Formula, System, Theory, Smallest distance between an carbon atom and any molybdenum atom [angstrom], Bader charge of the C solute [e], "Δδ_n (normal expansion, relative to clean GB) [angstrom]"
C at the Σ9 symmetric tilt GB in bcc Mo with boundary plane (221) and tilt axis [1-10], "interstitial site, solute coverage 1.12 atoms/nm²", DFT (r2SCAN), 2.09, -1.54, 0.05